Within binary-encounter-Bethe (BEB) theory on Hartree-Fock orbitals with an ωB97M-V threshold, gaseous SbBr3 (name: antimony tribromide) (remark: not checked against measurements) is found to have a k_iz (Maxwellian, T_e = 2 eV) of 4.6e-16 m³/s, a k_iz (Maxwellian, T_e = 3 eV) of 4e-15 m³/s, a k_iz (Maxwellian, T_e = 5 eV) of 2.6e-14 m³/s and a k_iz (Maxwellian, T_e = 10 eV) of 1.3e-13 m³/s.
gaseous W(PF3)2 (name: bis(trifluorophosphine)tungsten) was studied in binary-encounter-Bethe (BEB) theory on Hartree-Fock orbitals with an ωB97M-V threshold (remark: not checked against measurements; Hartree-Fock's electronic state may differ from DFT's), where its k_iz (Maxwellian, T_e = 2 eV) equals 7.7e-16 m³/s, its k_iz (Maxwellian, T_e = 3 eV) equals 4.4e-15 m³/s, its k_iz (Maxwellian, T_e = 5 eV) equals 2.2e-14 m³/s and its k_iz (Maxwellian, T_e = 10 eV) equals 1e-13 m³/s.
Within binary-encounter-Bethe (BEB) theory on Hartree-Fock orbitals with an ωB97M-V threshold, gaseous Pt(MeCp) (name: (methylcyclopentadienyl)platinum) (remark: not checked against measurements; Hartree-Fock's electronic state may differ from DFT's) is found to have a k_iz (Maxwellian, T_e = 2 eV) of 1.2e-15 m³/s, a k_iz (Maxwellian, T_e = 3 eV) of 7.1e-15 m³/s, a k_iz (Maxwellian, T_e = 5 eV) of 3.6e-14 m³/s and a k_iz (Maxwellian, T_e = 10 eV) of 1.6e-13 m³/s.
Within binary-encounter-Bethe (BEB) theory on Hartree-Fock orbitals with an ωB97M-V threshold, gaseous RuOCl2 (name: dichlorooxoruthenium) (remark: not checked against measurements; Hartree-Fock's electronic state may differ from DFT's; a ground state's spin is unsure) is found to have a k_iz (Maxwellian, T_e = 2 eV) of 1.5e-16 m³/s, a k_iz (Maxwellian, T_e = 3 eV) of 1.6e-15 m³/s, a k_iz (Maxwellian, T_e = 5 eV) of 1.2e-14 m³/s and a k_iz (Maxwellian, T_e = 10 eV) of 7e-14 m³/s.